Computed values

the aqueous equilibrium [Au(C3H4N2)(H2O)]⁺ ⇌ [Au(C3H4N2)(OH)] + H⁺, ligand, in any protonation state: pyrazole; r2SCAN-D4/SMD//B3LYP-D4 with no outer waters and a literature proton hydration energy (remark: the same calculation in ωB97M-V/SMD missed its lab check; the method's mean absolute error on like measurements is 4.0 log units); negative base-10 logarithm of the acid dissociation constant at 25 °C 2.2
acid dissociation [WO$_{2}$(C$_{2}$H$_{4}$NO$_{2}$)(C$_{2}$H$_{5}$NO$_{2}$)(OH)] ⇌ [WO$_{3}$(C$_{2}$H$_{4}$NO$_{2}$)(C$_{2}$H$_{5}$NO$_{2}$)]⁻ + H⁺ in water, ligand, in any protonation state: glycinate; r2SCAN-D4/SMD//B3LYP-D4 with no outer waters and a literature proton hydration energy (remark: the same calculation in ωB97M-V/SMD missed its lab check; the method's mean absolute error on like measurements is 4.0 log units); negative base-10 logarithm of the acid dissociation constant at 25 °C 4.9
the aqueous equilibrium [Ru(C2HO4)(H2O)5]⁺ ⇌ [Ru(C2O4)(H2O)4] + H2O + H⁺, ligand, in any protonation state: oxalate; r2SCAN-D4/SMD//B3LYP-D4 with no outer waters and a literature proton hydration energy (remark: the same calculation in ωB97M-V/SMD missed its lab check; the method's mean absolute error on like measurements is 4.0 log units); negative base-10 logarithm of the acid dissociation constant at 25 °C -0.6